Computed values

crystal  case  functional  remark  HOMO offset relative to the polar Pca2_1 film, with levels aligned at the anions [eV]  ΔE_C relative to the polar Pca21 film (aligned at the anions) [eV]
antipolar Pbca phase of Hf0.5Zr0.5O2 with Mg substituted on 3.12% of the cation sites and 1.56% of the O sites vacant for charge compensation  clamped to the polar phase's (111) plane at +3% biaxial strain, in its own lowest orientation, one quasi-random Zr16Hf15MgO63 cell  HSE06 on r2SCAN+rVV10 geometries  not checked against measurements  -0.04  0.03
Gd-substituted polar orthorhombic Hf0.5Zr0.5O2 with Gd on 6.25% of cation sites and 1.56% of the O sites vacant to compensate it  clamped to the polar phase's (111) plane at 0% biaxial strain, in its own lowest orientation, one quasi-random Hf15Zr15Gd2O63 cell  HSE06 on r2SCAN+rVV10 geometries  not checked against measurements; 4f levels left out  0.00  0.00
Ba-substituted polar orthorhombic HfO2 with Ba on 3.12% of cation sites and 1.56% of the O sites vacant to compensate it  clamped to the polar phase's (111) plane at +3% biaxial strain, in its own lowest orientation, one quasi-random Hf31BaO63 cell  HSE06 on r2SCAN+rVV10 geometries  not checked against measurements  0.00  0.00
orthorhombic Pbcn HfO2  clamped to the polar phase's (101) plane at +2% biaxial strain, in its own lowest orientation  HSE06 on r2SCAN+rVV10 geometries  not checked against measurements  -0.45  0.25
cerium-doped Hf0.5Zr0.5O2 in the polar Pca2_1 phase, Ce on 6.25% of cation sites  clamped to the polar phase's (001) plane at +1% biaxial strain, in its own lowest orientation, one quasi-random Hf15Zr15Ce2O64 cell  HSE06 on r2SCAN+rVV10 geometries  not checked against measurements  -0.01  0.04
tetragonal (P42/nmc) ZrO2 with Mg on 3.12% of the cation sites and compensating vacancies on 1.56% of the O sites  clamped to the polar phase's (111) plane at -1% biaxial strain, in its own lowest orientation, one quasi-random Zr31MgO63 cell  HSE06 on r2SCAN+rVV10 geometries  not checked against measurements  -0.13  0.36
Hf0.5Zr0.5O2 with the monoclinic P21/c structure, Sc acceptors on 6.25% of the cation sublattice, O-site vacancies (1.56%) providing charge compensation  clamped to the polar phase's (001) plane at -3% biaxial strain, in its own lowest orientation, one quasi-random Hf15Zr15Sc2O63 cell  HSE06 on r2SCAN+rVV10 geometries  not checked against measurements  -0.18  0.00
antipolar Pbca phase of Hf0.5Zr0.5O2 with Ca substituted on 3.12% of the cation sites and 1.56% of the O sites vacant for charge compensation  clamped to the polar phase's (111) plane at -1% biaxial strain, in its own lowest orientation, one quasi-random Zr16Hf15CaO63 cell  HSE06 on r2SCAN+rVV10 geometries  not checked against measurements  -0.13  0.18